Simulation summary

With r2SCAN+rVV10, we obtain for the reaction MoO2Cl2 → MoO2Cl* + Cl* at a full inhibitor layer of acetylacetone (enol) (bound by Hacac → C5H7O2* + ½ H2; 2.5 per nm²), less one molecule per cell, on clean (0001) surface of ruthenium (1.57 nm² cell) (remark: not checked against measurements) a ΔE, separated reactants → adsorbed products of -3.50 eV.